DFT results

Compound  System  Functional  Remark  E_B(O 1s) − ⟨E_B(O 1s, defect-free film)⟩ [eV]
amorphous In-Ga-Zn oxide (In:Ga:Zn = 2:3:1)  O atom (neighbours Ga at 1.84 Å (which has 4 O), In at 2.17 Å (5 O), In at 2.44 Å (6 O), In at 2.49 Å (5 O); 2.49 Å from the defect) at an O vacancy with one H 2.1 Å away (charge -1; as H on metal; the missing O was bonded to 1 In and 2 Ga; the metals nearest to the vacant site are Ga at 1.6 Å, Ga at 1.6 Å, In at 2.3 Å, Ga at 3.5 Å and Ga at 3.8 Å)  HSE06 ΔSCF on r2SCAN geometries  not checked against measurements; a learned potential made the glass; metals trap two of the electrons, and in HSE06 such forms are almost never as stable as charge +1; without the cell's charged background, about 0.2 eV higher per unit of positive charge  -0.37